First-principles data

We ran HSE06 on RbInH<sub>2</sub> (Cmcm) and found that its calculated direct band gap is 1.50 eV, its crystallographic density D<sub>x</sub> is 3.46 g/cm³ and its formation energy ΔE<sub>cp</sub> relative to the most competing phases is -36 meV atom⁻¹.
When Cr7Se9Cl3 (P1) is calculated with r2SCAN, the calculated direct band gap is 0.56 eV.